Computed values

formula, case, functional, remark, result
the reaction Ir(hfac)(CO)* → Ir(hfac)* + CO* on Ir(100), hfac: hexafluoroacetylacetonate, harmonic transition-state theory on RPBE//rev-vdW-DF2, "a bond is so stretched that an adsorbate may be little more than its pieces; the barrier may be far too high, as the path may not begin at the reactant's lowest pose", lg(k_fwd/s⁻¹) at 200 °C 8.1; lg(k_fwd/s⁻¹) at 300 °C 8.9; lg(k_fwd/s⁻¹) at 400 °C 9.4
"surface reaction SiF3N(CH3)2* → SiF2N(CH3)2* + F* over ZrSi2(021), Si-terminated, axes c < a < b", -, harmonic transition-state theory on RPBE//rev-vdW-DF2, "the reactant is unbound in this method, so this means little", lg(k_fwd/s⁻¹) at 200 °C 5.1; lg(k_fwd/s⁻¹) at 300 °C 6.3; lg(k_fwd/s⁻¹) at 400 °C 7.2
reaction N2H4* → 2 NH2* on Ru(0001) precovered with 2.0 tmm per nm², "1.02 nm² cell, tmm: trimethylenemethane", harmonic transition-state theory on rev-vdW-DF2, this method missed its lab check on clean surfaces' barriers, lg(k_fwd/s⁻¹) at 200 °C 10.7; lg(k_fwd/s⁻¹) at 300 °C 11.2; lg(k_fwd/s⁻¹) at 400 °C 11.5; log10 of the backward rate constant in site⁻¹ s⁻¹ at 300 °C and unit coverages -5.9
breakdown of Al(CH3)Cl2 already adsorbed on rhodium (100) into AlCl2* and CH3*, -, harmonic transition-state theory on rev-vdW-DF2, this method missed its lab check on barriers; the saddle is mainly another motion than the bond's breaking, lg(k_fwd/s⁻¹) at 200 °C 11.6; lg(k_fwd/s⁻¹) at 300 °C 11.6; lg(k_fwd/s⁻¹) at 400 °C 11.7; log10 of the backward rate constant in site⁻¹ s⁻¹ at 300 °C and unit coverages 9.7; common logarithm of the reaction probability per molecule striking the surface from the gas at 300 °C 0.0
the reaction Ni(tmeda)Cl2* → NiCl2* + tmeda* on Al/Ni-terminated NiAl(110) precovered with 7.3 CH3 per nm², "1.64 nm² cell, tmeda: tetramethylethylenediamine", harmonic transition-state theory on RPBE//rev-vdW-DF2, "DFT didn't follow the whole path; may be too fast, as any rise to the separated fragments isn't counted; may be bound too weakly, as this method favours another spin; the reactant is unbound in this method, so this means little", lg(k_fwd/s⁻¹) at 200 °C 3.9; lg(k_fwd/s⁻¹) at 300 °C 5.5; lg(k_fwd/s⁻¹) at 400 °C 6.6
the reaction Mo((CH3)3CN)2Cl2* → Mo(CH3C(CH2)(CH3)N)((CH3)3CN)Cl2* + H* on Mo(110) precovered with 9.1 CO per nm², 1.75 nm² cell, harmonic transition-state theory on RPBE//rev-vdW-DF2, "the surface itself rearranges; the layer rearranges into a higher form than its reference, and a lower one may exist; it may split as it lands; a ligand has nearly left the adsorbed molecule; may be too fast, as any rise to the separated fragments isn't counted; the reactant is unbound in this method, so this means little", lg(k_fwd/s⁻¹) at 200 °C 4.2; lg(k_fwd/s⁻¹) at 300 °C 5.8; lg(k_fwd/s⁻¹) at 400 °C 6.9
reaction RuCp2* → Ru(cyclo[CCHCHCHCH])(Cp)* + H* on Al-terminated RuAl(100) precovered with 6.2 CH3 per nm², A = 1.61 nm², harmonic transition-state theory on optB88-vdW//rev-vdW-DF2, "the same calculation in rev-vdW-DF2 missed its lab check on clean surfaces' barriers; may be too fast, as any rise to the separated fragments isn't counted", "lg(k_fwd/s⁻¹) at 200 °C -2.3; lg(k_fwd/s⁻¹) at 300 °C 0.4; lg(k_fwd/s⁻¹) at 400 °C 2.2; log10 of the reactive sticking coefficient at 300 °C, neglecting site blocking by the layer -9.7"
reaction cyclo[CCCH2CCHCHCHCH]* → CH2CCHCHCHCHCC* on Al/Cu-terminated θ-CuAl2(101), -, harmonic transition-state theory on r2SCAN+rVV10//rev-vdW-DF2, the same calculation in rev-vdW-DF2 missed its lab check on barriers, lg(k_fwd/s⁻¹) at 200 °C 2.1; lg(k_fwd/s⁻¹) at 300 °C 4.3; lg(k_fwd/s⁻¹) at 400 °C 5.8; log10 of the reverse rate constant in s⁻¹ at 300 °C 4.1
bond-breaking step CH2CCH* → CH2C* + CH* on the Mo/Si-terminated (110) slab of tetragonal MoSi2, -, harmonic transition-state theory on r2SCAN+rVV10//rev-vdW-DF2, the same calculation in rev-vdW-DF2 missed its lab check on barriers, lg(k_fwd/s⁻¹) at 200 °C -0.7; lg(k_fwd/s⁻¹) at 300 °C 1.9; lg(k_fwd/s⁻¹) at 400 °C 3.8; log10 of the backward rate constant in site⁻¹ s⁻¹ at 300 °C and unit coverages -8.0
cyclo[CH2CH2CH2CH2CH2CH]* → cyclo[CH2CH2CH2CH2CHCH]* + H* on Si/Ti-terminated Ti5Si3(0001), -, harmonic transition-state theory on RPBE//rev-vdW-DF2, the program warned about an electronic state, lg(k_fwd/s⁻¹) at 200 °C 3.4; lg(k_fwd/s⁻¹) at 300 °C 5.2; lg(k_fwd/s⁻¹) at 400 °C 6.4; log10 of the backward rate constant in site⁻¹ s⁻¹ at 300 °C and unit coverages 0.8
Al(CH3)3F* → Al(CH3)3* + F* step on Al-terminated D0₂₃-ZrAl3(110), -, harmonic transition-state theory on rev-vdW-DF2, this method missed its lab check on barriers, lg(k_fwd/s⁻¹) at 200 °C 1.7; lg(k_fwd/s⁻¹) at 300 °C 3.5; lg(k_fwd/s⁻¹) at 400 °C 4.8; log10 of the backward rate constant in site⁻¹ s⁻¹ at 300 °C and unit coverages 2.0
CH3C(CH2)(CH3)NH2* → CH3C(CH2)2NH2* + H* on Pt(111), -, harmonic transition-state theory on r2SCAN+rVV10//rev-vdW-DF2, the same calculation in rev-vdW-DF2 missed its lab check on barriers, lg(k_fwd/s⁻¹) at 200 °C 7.1; lg(k_fwd/s⁻¹) at 300 °C 8.1; lg(k_fwd/s⁻¹) at 400 °C 8.7; log10 of the backward rate constant in site⁻¹ s⁻¹ at 300 °C and unit coverages 3.5
Al(CH3)2I* dissociating to Al(CH3)2* + I* on Al/Cu-terminated η2-CuAl(001) (b < c < a), -, harmonic transition-state theory on optB88-vdW//rev-vdW-DF2, the same calculation in rev-vdW-DF2 missed its lab check on barriers, lg(k_fwd/s⁻¹) at 200 °C 8.8; lg(k_fwd/s⁻¹) at 300 °C 9.5; lg(k_fwd/s⁻¹) at 400 °C 10.0; log10 of the backward rate constant in site⁻¹ s⁻¹ at 300 °C and unit coverages 9.5; common logarithm of the reaction probability per molecule striking the surface from the gas at 300 °C 0.0
reaction Ni(CH2CHCH2)(Cp)* → Ni(CH2CCH2)(Cp)* + H* on Ni-terminated δ-Ni2Si(100) (axes b < a < c) precovered with 2.9 N(CH3)2 per nm², A = 1.05 nm², harmonic transition-state theory on r2SCAN+rVV10//rev-vdW-DF2, "the same calculation in rev-vdW-DF2 missed its lab check on clean surfaces' barriers; the layer rearranges into a higher form than its reference, and a lower one may exist; an adsorbate's ring lies on the surface, and has nearly left its metal; may be too fast, as any rise to the separated fragments isn't counted", lg(k_fwd/s⁻¹) at 200 °C 4.0; lg(k_fwd/s⁻¹) at 300 °C 5.7; lg(k_fwd/s⁻¹) at 400 °C 6.9
"surface step NH3* + O* → NH2* + OH* on the Si/Ti-terminated (131) surface of C54 TiSi2, indexed with a < b < c", -, harmonic transition-state theory on optB88-vdW//rev-vdW-DF2, the same calculation in rev-vdW-DF2 missed its lab check on barriers, "log10 of the forward rate coefficient in s⁻¹ per surface site at 200 °C, for unit coverages of the reactants -0.6; log10 of the forward rate coefficient in s⁻¹ per surface site at 300 °C, for unit coverages of the reactants 1.6; log10 of the forward rate coefficient in s⁻¹ per surface site at 400 °C, for unit coverages of the reactants 3.0; log10 of the backward rate constant in site⁻¹ s⁻¹ at 300 °C and unit coverages 7.7"